The etch reaction CdF2(s) + TMEDA(g) → CdF2(TMEDA)(g) (TMEDA = tetramethylethylenediamine) of bulk CdF2 (Fm-3m) was studied in rev-vdW-DF2//r2SCAN+rVV10 (remark: only r2SCAN+rVV10 has a lab check's verdict), where its net reaction energy per atom removed equals 1.11 eV. Within HSE06 on r2SCAN geometries, an O atom (bonded to 2 In and 1 Ga; 2.87 Å from the defect) at an O vacancy holding two H (charge 0; as two H on metals; the missing O was bonded to 4 In; nearest metals In at 2.1 Å, In at 2.2 Å, In at 2.3 Å, In at 2.4 Å and Ga at 3.2 Å) in amorphous In-Ga-Zn oxide (In:Ga:Zn = 4:1:1) (remark: such values missed their lab check; a learned potential made the glass) is found to have a nuclear quadrupole coupling constant C_Q of ¹⁷O of 6.15 MHz. the binding of neutral C6H6O2 to [Sn(C6H4O2)(OH)2(H2O)2] in water yielding [Sn(C6H4O2)2(H2O)2] and 2 H2O (ligand, in any protonation state: catecholate) was studied in ωB97M-V/C-PCM//B3LYP-D4 with no outer waters (remark: not checked against measurements, and ωB97M-V/SMD's mean absolute error on binding constants is 9.3 log units), where its decimal logarithm of the equilibrium constant K at 25 °C equals 0.8. Within r2SCAN+rVV10, clean GaSb(110) with adsorbed ZrCl4 (molecularly adsorbed at 0.63 per nm²) is found to have a deformation energy of the surface of 0.13 eV, an adsorbate distortion energy of 0.54 eV, an adsorbate-slab interaction energy, excluding deformation energies of -1.71 eV, a nonlocal dispersion component of E_ads of -0.45 eV, a change in zero-point vibrational energy on adsorption of 0.01 eV and a largest harmonic wavenumber of the adsorbed species of 408 cm⁻¹. Within r2SCAN+rVV10 on rescaled r2SCAN geometries, I trapped at a vacancy of Ni in NiSi (Pnma) (I next to 5 Ni and 4 Si, one Si atom moved from its own site to a site of Ni, including the vacancy's formation, I taken from HI with release of H2, removed Ni referred to the pure element) (remark: not checked against measurements) is found to have an E_sol (no ZPE) of 6.63 eV and a ZPE-corrected solution energy (ZPE from r2SCAN) of 6.65 eV. A complex of Mg incorporated on the Ti sublattice and an O monovacancy in tetragonal SrTiO3 (charge +1, spin 1/2, on the O site with 4 Sr and 2 Ti at a mean 2.49 Å, about C1 symmetry, nucleus: Sr with 12 O at 2.63 to 2.93 Å, 2.89 Å from the atom with the most spin) was studied in DD-PBE0 on HSE06 geometries (remark: this charge is never the stable one; some of the distortion may be the host's own; the isotropic part lacks core polarization), where its isotropic HFC of ⁸⁷Sr equals 2.83 MHz and its axial part (A∥ − A_iso)/2 of the ⁸⁷Sr hyperfine interaction equals 0.18 MHz. Within r2SCAN meta-GGA, a Ga atom (bonded to 4 O; 2.63 Å from the defect) at interstitial H (charge -1; as H on metal; nearest metals Ga at 1.7 Å, Zn at 1.9 Å, Ga at 2.5 Å, Ga at 2.6 Å and Ga at 3.2 Å) in amorphous multicomponent oxide with In, Ga and Zn cations in a mole ratio of 1:4:1 (remark: not checked against measurements; a learned potential made the glass; usually not the lowest form at this charge; without the cell's charged background, about 0.2 eV higher per unit of positive charge; with the core hole its sign may differ) is found to have an initial-state Ga 1s core-level shift (CLS) from the mean Ga binding energy in the defect-free film of -0.47 eV and an initial-state contribution to the Ga 1s binding energy shift, referenced to the same atom with no defect present of -0.16 eV. A surface Hf atom (bonded to 5 O and N, and to O of the adsorbate; 1.2 Å below the adsorbate-free surface's top heavy atom) beside intact adsorbed EtOH on amino-functionalized (001) facet of monoclinic-phase HfO2, carrying 3.8 NH2 bridges and 3.8 OH bridges per nm² (surface coverage 0.95 nm⁻²) was studied in HSE06 ΔSCF on r2SCAN+rVV10 geometries (remark: its lab check passed, but had no case like this; the surface is metastable, as it has a lower form; less sure for a transition metal in a compound), where its ΔBE(Hf 4f7/2) vs. the substrate peak equals -0.15 eV. Within HSE06 ΔSCF on r2SCAN+rVV10 geometries, a Zr atom (bonded to 4 Cl, and to 3 O of the surface) of intact adsorbed ZrCl4 on hydroxylated MgO(111) surface with 13.1 bridging OH groups per nm² (surface coverage 1.09 nm⁻²) (remark: not checked against measurements; less sure for a transition metal in a compound) is found to have a Zr 3d5/2 CLS relative to Zr coordinated to 4 Cl in an isolated ZrCl4 molecule of -4.37 eV. the surface reaction CH3CH2CH2CH* → CH3CH2CH2C* + H* over η2-CuAl(001) (Al/Cu termination, b < c < a setting) was studied in r2SCAN+rVV10//rev-vdW-DF2 (remark: not checked against measurements), where its reaction energy at infinite separation of the adsorbed species equals 0.43 eV. Within rev-vdW-DF2, the band of the antisymmetric Si-C stretch of CH3 bonded to Si (mixed with the motion of the slab's own bonds; rock of CH3 bonded to Si; 2 modes per cell) at the reacting site before the step O-SiMe3* + SiCl4 → O-SiCl3* + SiMe3Cl (earlier: SiMe3(NMe2) binds at O-H and loses NMe2 as HNMe2) on alpha-cristobalite SiO2 (101) surface carrying 4.9 × 10¹⁴ single silanols/cm² (slab model with a cell area of 1.6 nm²) is found to have an average bond length for the stretching mode of 1.870 Å. a lone germanium adatom on bare cubic-phase TaN(100) with a distorted structure was studied in rev-vdW-DF2 (remark: a soft, vacancy-free slab, unlike the real crystal), where its d(ad–N), shortest, most stable site equals 2.03 Å, its adatom height at the lowest-energy site, relative to the outermost atom of the clean surface equals 1.48 Å, its Bader partial charge at the energetically preferred site equals -0.15 e and its magnitude of the adatom's Hirshfeld magnetic moment (spin only) at the lowest-energy site equals 0.00 μB.